Computed values

When HgAs$_2$Cl$_6$ (C2/c, monoclinic) is calculated with r²SCAN+rVV10, the energy of formation is -0.74 eV/atom.

We ran DFT-r2SCAN on Ir2HfSn (P63/mmc) and found that its field gradient Vzz (Hf) is -6.16 ×10²¹ V/m², its field gradient's asymmetry (Hf) is 0.00, its quadrupole coupling size (Hf) is 502 MHz, its highest NQR line (Hf) is 108 MHz, its field gradient Vzz (Sn) is 16.1 ×10²¹ V/m² and its field gradient's asymmetry (Sn) is 0.00.

When Np$_3$InNa$_4$N$_8$ (C2/m, monoclinic) is calculated with DFT-HSE06, the calculated band gap is 1.61 eV.

When TaLaN$_2$ (R$\bar{3}$m, rhombohedral) is calculated with DFT-r2SCAN, the electrons per atom (filled shells, N 2p) is 4.0 and the band centre from the Fermi level (filled shells, N 2p) is -4.79 eV.

When SnZnCu$_2$Se$_2$S$_2$ (Fmm2, orthorhombic) is calculated with DFT-r2SCAN, the mean Bader charge (Cu) is 0.48 e, the mean Bader charge (Zn) is 0.88 e, the mean Bader charge (Sn) is 1.37 e, the mean Bader charge (Se) is -0.72 e and the mean Bader charge (S) is -0.88 e.

We ran DFT-r2SCAN on CuIr$_2$Mg$_3$Y$_3$ (P$\bar{6}$2m, hexagonal) and found that its interband ε2 (3 eV) is 12 and its interband ε2 (5 eV) is 4.7.

When InAuSr (P$\bar{6}$2m, hexagonal) is calculated with DFT-r2SCAN, the mean Bader basin volume (Sr) is 19.5 Å³, the mean Bader basin volume (Au) is 32.3 Å³ and the mean Bader basin volume (In) is 27.3 Å³.

When CaTa2O6 (P-31m) is calculated with DFT-r2SCAN, the mean electron mass is 2.10 m_e.

When Al$_3$AuTa$_2$ (P6$_3$/mmc, hexagonal) is calculated with DFT-r2SCAN, the mean Bader charge (Ta) is 0.37 e and the mean Bader charge (Au) is -3.18 e.

When Sn$_2$AuBaAs (Cmcm, orthorhombic) is calculated with r²SCAN+rVV10, the interband ε2 (3 eV) is 14 and the interband ε2 (5 eV) is 5.7.

When ordered LiHf$_{0.5}$Ti$_{0.5}$IrGe (P$\bar{4}$m2, tetragonal) is calculated with DFT-r2SCAN, the electron density of states mass is 0.86 m_e, the effective density of conduction states at 300 K is 2e+19 per cm³, the distance to the next conduction band is 0.28 eV, the hole mass is 0.68 m_e, the hole density of states mass is 1.2 m_e and the effective density of valence states at 300 K is 3.1e+19 per cm³.

When C5H14AsF3O2P2 (P-1) is calculated with r²SCAN+rVV10, the bulk over shear modulus is 2.19, the longitudinal sound speed is 3.60 km/s, the transverse sound speed is 1.92 km/s, the mean sound speed is 2.14 km/s, the Debye temperature is 302 K and the minimum lattice thermal conductivity is 0.93 W/(m K).